Simulation summary

cubic scandium(III) oxide, Al–vacancy defect pair (Al_Sc–V_Sc), C1-symmetric defect with net charge 0 | r2SCAN meta-GGA | mean separation of the defect's aluminum atom from 2 neighbouring oxygen atoms: 1.817 Å | oxygen–oxygen bond distance in the defect centre: 1.333 Å | total spin magnetic moment: 1 μ_B